Calculated properties

## HfAg2In (Fm-3m)
WC results
D(E) averaged from about 0.2 eV below to about 0.2 eV above E_F: 0.356 states/eV per atom
mean Fermi velocity ⟨v_F⟩: 7.075 10⁵ m/s

## Hf3CN2 (I4/mmm)
BEEF-vdW results
D(E) averaged from about 0.2 eV below to about 0.2 eV above E_F: 0.235 states/eV per atom

## tantalum selenide Ta2Se5 (Cmmm)
GGA-PBEsol results
D(E) averaged from about 0.2 eV below to about 0.2 eV above E_F: 0.580 states/eV per atom

## Ba2CaLaSb2 (P-4m2), on the lattice of Ba2CaScSb2
r²SCAN results
remark: doubtful: the average over energy may be far from the value at the Fermi level itself, and can even change the other way
D(E) averaged from about 0.2 eV below to about 0.2 eV above E_F: 1.359 states/eV per atom

## Li-Al compound Li3Al (Fm-3m)
GGA-PBEsol results
D(E) averaged from about 0.2 eV below to about 0.2 eV above E_F: 0.412 states/eV per atom
mean Fermi velocity ⟨v_F⟩: 8.069 10⁵ m/s

## Pb2GeSi7 (R3m)
r2SCAN+rVV10 results
D(E) averaged from about 0.2 eV below to about 0.2 eV above E_F: 0.092 states/eV per atom

## Zr6CuSn (Pm-3)
SG4 results
D(E) averaged from about 0.2 eV below to about 0.2 eV above E_F: 0.650 states/eV per atom

## V2Ir3Al (P4/mmm)
LDA results
D(E) averaged from about 0.2 eV below to about 0.2 eV above E_F: 0.790 states/eV per atom

## Fe2CaSiP (I4mm)
HSE results
D(E) averaged from about 0.2 eV below to about 0.2 eV above E_F: 0.368 states/eV per atom

## indium tin antimonide InSnSb (F-43m), using the AgSnSb cell parameters
revTPSS results
D(E) averaged from about 0.2 eV below to about 0.2 eV above E_F: 0.577 states/eV per atom
mean Fermi velocity ⟨v_F⟩: 11.27 10⁵ m/s

## W-Ir-Ni compound W2IrNi (Pmm2), uniaxial strain ∥ [100]: -1.5%
r²SCAN results
D(E) averaged from about 0.2 eV below to about 0.2 eV above E_F: 0.620 states/eV per atom
mean Fermi velocity ⟨v_F⟩: 4.406 10⁵ m/s
energy difference ΔE with respect to the unstrained lattice: 4.850 meV/atom
applied uniaxial stress (σ > 0 for tension): -7.548 GPa

## hafnium platinum silicide HfPtSi (P6_3mc)
SCAN+rVV10 results
D(E) averaged from about 0.2 eV below to about 0.2 eV above E_F: 0.194 states/eV per atom